Calculated properties

Crystal; Space group; Method; Result
1T-tantalum disulfide; P3̄m1; WC; density of states within about 0.4 eV of the Fermi level 0.460 states/eV per atom
NiCoB₂; Amm2; GGA-PBE; bulk modulus 278 GPa